First-principles data

rev-vdW-DF2 gives the elementary step SiHF2* → SiHF* + F* on the Si-terminated ZrSi2(021) surface, axes c < a < b (remark: not checked against measurements) a reaction energy (each species adsorbed separately) of 0.01 eV.